Calculated properties

CH2C(O)CHC(CH)O_ads on ruthenium (0001) by RPBE//rev-vdW-DF2 (remark: the same calculation in rev-vdW-DF2 missed its lab check) => E_f [CH4(g)/H2O(g)/H2(g) reference] 7.39 eV
single H2O inserted as an intact molecule or an OH pair into a low-density (4.75 g/cm³) a-InGaZnO4 model, at a site beside a void where it rests at charge 0 as two hydroxyls, with O bonded to In at 2.08 Å, In at 2.10 Å, and O bonded to In at 2.03 Å, Fermi level at the conduction band minimum, against water vapour by HISS (remark: a learned potential made the glass; not checked against measurements, and a related check on crystals missed; without dispersion; one site in one model) => formation energy of the defect in the 0 charge state -1.85 eV